DFT results

Within harmonic transition-state theory on rev-vdW-DF2, the reaction Al(acac)I* → AlI* + acac* on Al-terminated θ-CuAl2(001) (acac: acetylacetonate) (remark: this method missed its lab check on barriers; the surface itself rearranges) is found to have a 200 °C forward rate constant, log10(k/s⁻¹) of 1.9, a 300 °C forward rate constant, log10(k/s⁻¹) of 3.9, a 400 °C forward rate constant, log10(k/s⁻¹) of 5.2 and a log10 k_b (s⁻¹ per site, unit coverages) at 300 °C of 6.7.